When Mo(CO)6 adsorbed on a full inhibitor layer of acetic acid (bound by AcOH + OH* → C2H3O2* + H2O; 5.4 per nm²) on amorphous Al2O3 with 7.2×10¹⁴ OH/cm² (A = 1.11 nm² per cell) is calculated with ωB97M-V//r2SCAN+rVV10 (remark: not checked against measurements; one patch of a glass that a learned potential made; the reference layer relaxed to a lower form; the slab has a lower form), the adsorption energy for molecular (undissociated) adsorption, negative if favorable is -0.63 eV.

We ran rev-vdW-DF2//r2SCAN+rVV10 on H2O adsorbed on a full inhibitor layer of butylphosphonic acid (bound by BuPO3H2 → PC4H10O3* + ½ H2; 5.7 per nm²) on bare Ru(0001) surface (A = 1.57 nm² per cell) (remark: r2SCAN+rVV10 missed its lab check on layers' densities and losses; includes a rearrangement of the surface) and found that its adsorption energy for molecular (undissociated) adsorption, negative if favorable is -0.60 eV.

We ran ωB97M-V//r2SCAN+rVV10 on HfCl4 adsorbed on a full inhibitor layer of (3-aminopropyl)triethoxysilane (bound by APTES + H* → SiC7H18NO2* + C2H6O; 1.4 per nm²), less one molecule per cell, on amorphous SiO2 with 4.1×10¹⁴ OH/cm² (A = 1.45 nm² per cell) (remark: not checked against measurements; one patch of a glass that a learned potential made; the slab has a lower form) and found that its adsorption energy for molecular (undissociated) adsorption, negative if favorable is -1.95 eV.

We ran rev-vdW-DF2//r2SCAN+rVV10 on MoO2Cl2 adsorbed on a full inhibitor layer of benzenethiol (bound by PhSH + NH2* → C6H5S* + NH3; 3.4 per nm²) on amorphous Si3N4 with 4.3 NH2 and 4.3 NH per nm² (1.16 nm² cell) (remark: not checked against measurements; one patch of a glass that a learned potential made; the slab has a lower form) and found that its adsorption energy for molecular (undissociated) adsorption, negative if favorable is -0.41 eV.